crystal & space group & method & calculated VBM–CBM gap [eV] \\
\hline
orthorhombic Ti2CuZn & Cmmm & DFT-HSE06 & 0.0 \\